DFT results

compound & space group & method & formation energy per atom [eV/atom] \\
\hline
InLa3Si & Fmm2, no. 42 & r2SCAN & -0.65 \\
PdRuMgSc & P4mm, no. 99 & r2SCAN & -0.57 \\
Ga3CuY2 & P3m1, no. 156 & r2SCAN & -0.68 \\
Nb2Ra3S7 & I4/mmm, no. 139 & r2SCAN+rVV10 & -1.83 \\